Calculated properties

1. gas-phase Ti(CH3)2Cl2 + Al(CH3)3 ligand-exchange product complex before dissociation into Ti(CH3)3Cl and Al(CH3)2Cl, S = 0: PBE0-D3(BJ)//ωB97X-D3(BJ) (remark: not checked against measurements) 298 K enthalpy referenced to the isolated reactants -55.5 kJ/mol